Simulation summary

With HSE06 on r2SCAN geometries, we obtain for an O atom (bonded to 1 Ga and 3 Zn; 3.61 Å from the defect) at an O vacancy (charge +2; the missing O was bonded to 3 Ga; nearest metals Ga at 1.8 Å, Ga at 2.2 Å, Ga at 2.5 Å, Zn at 2.9 Å and Zn at 3.8 Å) in amorphous GaZnO_x (Ga/Zn = 1/1) (remark: such values missed their lab check; a learned potential made the glass; includes a lasting rearrangement of the glass) a ¹⁷O quadrupole coupling C_Q (eQV_zz/h) of -1.19 MHz.
With DFT (LDA), we obtain for α-In$_{2}$Se$_{3}$-prototype In$_{2}$S$_{3}$ bilayer (top layer fourfold side down, bottom layer fourfold side up) sliding from AcBbA BcCaB to AcBbA CaAbC (under a vertical pressure of 8 GPa, sites lettered from the bottom, anions in capitals) (remark: not checked against measurements; a layer's own planes slip at some shifts, so it may keep its form only by symmetry) an in-plane lattice parameter a constrained to the monolayer value of 3.824 Å, a shift in the vacuum electrostatic potential step, Δ(V$_{above}$ − V$_{below}$) of -64.4 mV and a switchable out-of-plane polarization P_2D (half the absolute change in dipole per area) of 0.285 pC/m.
With rev-vdW-DF2, we obtain for an ordered monolayer of the alkyne C10H18 (R-C≡CH → RCC* + ½ H2, R = octyl) on bare Rh(111) (4.02 molecules per nm², 1 per cell) (remark: this kind of calculation missed its lab check) a ML thickness (top atom of uncoated substrate to top atom of film, leaving out H) of 9.0 Å.
With transition-state theory on RPBE, we obtain for one Ni adatom at the triangular-microfaceted B step of the Co(0001) surface (remark: the same calculation in r2SCAN+rVV10 missed its lab check on barriers) a Γ$_{hop}$ per path on the terrace at 25 °C of 2.2e+10 s⁻¹ and a Γ$_{hop}$ per path on the terrace at 100 °C of 5.6e+10 s⁻¹.
Calculations on a Ga atom (bonded to 4 O; 3.06 Å from the defect) at an O vacancy with one H 2.2 Å away (charge -1; as H on metal; the missing O was bonded to 2 Ga and 1 Zn; the metals nearest to the vacant site are Ga at 1.6 Å, Ga at 1.6 Å, Zn at 2.1 Å, Ga at 3.2 Å and Zn at 3.4 Å) in InGaZnO$_{4}$ (amorphous, quench rate = 3 K/ps) with LAK on r2SCAN geometries (remark: such values missed their lab check; a learned potential made the glass; metals trap two of the electrons, and in HSE06 such forms are almost never as stable as charge +1; the sign means little, as η is near 1) yield a C_Q(⁷¹Ga) of -14.6 MHz.
With rev-vdW-DF2 with HSE06 band edges, we obtain for Ni on Al's site in luzonite Ga3AlAs4 in P-43m (an ordered alloy, with the pure elements as reservoirs) (remark: not checked against measurements) a formation energy ΔE$_{f}$ with the Fermi level at the center of the bandgap of 1.87 eV and a favored charge state for the Fermi level at the gap center of -1 e.
With PBE0-D3(BJ)/SMD//B3LYP-D4, we obtain for the Si-O bond-breaking step in wet etching of low-k SiCOH (modeled by the Si(CH$_{3}$)F$_{2}$-OSiH$_{3}$ cluster) by aqueous OH⁻ (3 further explicit waters, etchant at 1 mol/L, associative path) (remark: this method missed its lab check; the change with temperature is unreliable) a log10(k$_{Eyring}$/s⁻¹) per bond at 80 °C with 1 mol/L etchant of 5.1.
Calculations on the reaction CCCHCC* → CCCCC* + H* on Al/Co-terminated CoAl(110) precovered with 3.3 I per nm² (0.91 nm² cell) with harmonic transition-state theory on r2SCAN+rVV10//rev-vdW-DF2 (remark: the same calculation in rev-vdW-DF2 missed its lab check on clean surfaces' barriers; the slab's lower magnetic state isn't used) yield a lg(k$_{fwd}$/s⁻¹) at 200 °C of -9.1, a lg(k$_{fwd}$/s⁻¹) at 300 °C of -5.1, a lg(k$_{fwd}$/s⁻¹) at 400 °C of -2.2 and a log10 of the site-normalized backward rate constant in s⁻¹ at unit coverages, 300 °C of -2.3.
With r2SCAN ΔSCF on r2SCAN+rVV10 geometries, we obtain for a surface Cu atom (bonded to 8 Cu, and to Cl of the adsorbate; 0.1 Å above the adsorbate-free surface's top heavy atom; one of 6 alike) beside reacted SiCl4 (split into Cl3Si (on Cu) and Cl (on Cu)) on uncovered (100) face of copper (coverage 0.99 per nm²) (remark: its lab check passed, but had no case like this; other products may be lower) an E$_{B}$(Cu 2p3/2) (E$_{F}$ = 0, calibrated to one experimental line) of 932.49 eV, a Cu 2p3/2 core-level shift with respect to the substrate line of -0.31 eV, a Cu 2p3/2 core-level shift excluding final-state screening, relative to the same line of the substrate of -0.57 eV and a final-state contribution to the Cu 2p3/2 core-level shift relative to the substrate peak of 0.26 eV.
With PBEsol on HSE06 geometries, we obtain for Zn on Al's site next to a vacancy of Al in α-Al2O3 in R-3c (charge -2, spin 1, about C1 symmetry) a total aluminum spin population of -0.01 electrons, a total oxygen spin population of 1.95 electrons and a total zinc spin population of 0.06 electrons.
Calculations on Ni substituting for Ta at a ⟨100⟩ edge dislocation in elemental tantalum in Im$\bar{3}$m, No. 229 (Burgers vector ⟨100⟩, line along ⟨011⟩, glide plane (011), one defect per 9.3 Å of line) with r2SCAN on PBEsol geometries (remark: this method missed its lab check) yield a binding energy to the dislocation (positive = attractive) of 1.84 eV.
With hybrid DFT (HSE06), we obtain for the Hf$_\text{Al}$-Sc$_\text{Al}$ complex in wurtzite aluminium nitride (charge 0, spin 1/2, about C1 symmetry, nucleus: Al with 4 N at 1.88 to 1.89 Å, 5.4 Å from the atom with the most spin) (remark: the isotropic part lacks core polarization) a principal ²⁷Al hyperfine coupling of smallest magnitude of 18.3 MHz, a principal ²⁷Al hyperfine coupling of second-largest magnitude of 18.5 MHz and a ²⁷Al principal hyperfine constant A$_{ii}$ (largest in magnitude) of 21.0 MHz.
Calculations on SiHMe3 adsorbed on fluorinated rutile SnO2(110), with 4.7 terminal F and 4.7 bridging F per nm² (coverage 0.78 per nm², intact) with ωB97M-V//r2SCAN+rVV10 (remark: not checked against measurements; depends on the slab's thickness; at best metastable, as a reacted form is lower in r2SCAN+rVV10) yield an adsorbate binding energy E$_{b}$ (more negative = stronger binding) of -0.48 eV.
Calculations on an N atom (in C16H41HfN4; bonded to 2 C and Hf; one of 3 alike) of reacted Hf(NEt2)4 (turned into C16H41HfN4 (with H from the slab, on O)) on Si(100)-2×1 surface saturated with H–Si–Si–OH dimers, all oriented the same way within a row (coverage 0.42 per nm²) with r2SCAN ΔSCF on r2SCAN+rVV10 geometries (remark: not checked against measurements; the surface is metastable, as it has a lower form; other products may be lower) yield a core-level shift of N 1s, referenced to N bonded to 2 C and Hf in isolated gas-phase Hf(NEt2)4 of -0.49 eV, an initial-state part of the N 1s shift (relative to N bonded to 2 C and Hf in gaseous Hf(NEt2)4) of 0.51 eV and a final-state (screening) part of the N 1s shift (relative to N bonded to 2 C and Hf in gaseous Hf(NEt2)4) of -1.00 eV.
With RPBE, we obtain for a 4-atom Re cluster on bare ZrN(100) (unreacted with the surface) (remark: the same calculation in r2SCAN+rVV10 missed its lab check) a heaped or upright minus flat-lying energy difference of 0.90 eV.
With DFT (r2SCAN), we obtain for polar orthorhombic (Pca21) Hf0.5Zr0.5O2 with Al on 6.25% of the cation sites and F on 3.12% of the anion sites (stress-free, one quasi-random Hf15Zr15Al2O62F2 cell, uniform polarization reversal with the polar and spacer layers swapping roles) (remark: not checked against measurements; another path to the same state is lower) an energy barrier to polarisation reversal, ΔE$_{b}$ of 44.8 meV per formula unit.